Calculated properties

Formula, Symmetry, Case, Theory, Calculated band gap [eV], measured
2H-WS2, P63/mmc, +0.75% biaxial strain in the (0001) plane, LDA, 0.8, "WS2 (P63/mmc): band gap 1.3 eV (single crystal, p-type)"